{"formula": "Cu3Au-type Cu3Pt", "xc": "DFT-PBEsol", "bulk modulus K [GPa]": 197}
{"formula": "As2BGa", "sg": "P-4m2", "xc": "DFT-PBEsol", "cell volume per atom [Å^3/atom]": 17.8}